formula  symmetry  system  method  remark  result
Ru(CH3C(O)CHC(CH2)O)(acac) adsorbed on Ru(0001)  -  acac: acetylacetonate  r²SCAN+rVV10//rev-vdW-DF2  the same calculation in rev-vdW-DF2 missed its lab check  formation energy relative to Ru(s), CH₄(g), H₂O(g) and H₂(g) 9.08 eV
Br + Re system (two neutral atoms in free space)  -  lowest electronic state found, spin-unrestricted  scalar-relativistic r²SCAN  -  number of unpaired electrons (n_α − n_β) at r = 0.35 Å 2; number of unpaired electrons (n_α − n_β) at r = 0.4 Å 2; number of unpaired electrons (n_α − n_β) at r = 0.45 Å 2; number of unpaired electrons (n_α − n_β) at r = 0.5 Å 2; number of unpaired electrons (n_α − n_β) at r = 0.6 Å 2; number of unpaired electrons (n_α − n_β) at r = 0.7 Å 2
NbAl₃ (niobium trialuminide)  I4/mmm  (211) slab, outer planes as cut: Al/Nb/Al/Al at depths of 0.0/0.4/0.8/1.3 Å, axes: 3.8 × 3.8 × 8.6 Å  RPBE//rev-vdW-DF2  not checked against measurements  E_vac − E_F 3.82 eV
zircon (ZrSiO₄)  -  H incorporated on the O sublattice  r2SCAN meta-GGA  this charge state isn't settled  Q_Bader(H), q = -2 -0.55 e; Q_Bader(H), q = -3 -0.60 e